Compound & Case & Theory & Remark & Result \\
\hline
Nb substituted for one N atom 4.3 Å below the TiN(100) surface & Nb moves off-site on relaxation & rev-vdW-DF2 & this method missed its lab check on pure metals & substitution energy of Nb for N, Nb from solid Nb, N returned to gaseous NH3 minus 3/2 H2 10.80 eV \\
Zr substituting for one Ir atom at a depth of 0.8 Å in Si-terminated IrSi(011) & shortest axis b, longest axis c & r²SCAN+rVV10 on rescaled rev-vdW-DF2 geometries & the same calculation in rev-vdW-DF2 missed its lab check on pure metals & substitution energy of Zr for Ir relative to bulk Zr and bulk Ir 0.06 eV \\
Zr filling a single Ni vacancy 0.7 Å beneath the δ-Ni2Si(100) surface with Ni termination & shortest axis b, longest axis c & BEEF-vdW on rescaled rev-vdW-DF2 geometries & the same calculation in rev-vdW-DF2 missed its lab check on pure metals; the clean slab may be magnetic & reaction energy for substituting Zr for Ni, consuming solid Zr and forming ferromagnetic solid Ni 0.47 eV \\
Sn in place of one Si atom 0.4 Å below the Si-terminated ZrSi2(021) surface & axes c < a < b & BEEF-vdW on rescaled rev-vdW-DF2 geometries & the same calculation in rev-vdW-DF2 missed its lab check on pure metals & impurity formation energy E_form for Sn in place of Si, relative to the elemental solids α-Sn and Si -0.40 eV \\